At the r²SCAN+U level, the (10-1) surface of CrSb(PO4)2 (space group P21/m) (ending in O over 2 O) shows a surface energy γ of 0.39 J/m2.